Calculated properties

GdMn₂Ge₂ [I4/mmm]
functional: r²SCAN
electrons per atom (filled shells, Ge 4s): 1.4
band centre from the Fermi level (filled shells, Ge 4s): -9.16 eV
electrons per atom (filled shells, Ge 4p): 3.3
band centre from the Fermi level (filled shells, Ge 4p): -3.11 eV

VIr₂Pd [Ama2]
functional: r²SCAN
plasma frequency: 3.78 eV
rms Fermi velocity: 3.24 ×10⁵ m/s
resistivity times mean free path: 12.6 ×10⁻¹⁶ Ω m²
lowest plasma frequency: 3.02 eV
highest plasma frequency: 4.25 eV
resistivity times mean free path along best axis: 9.96 ×10⁻¹⁶ Ω m²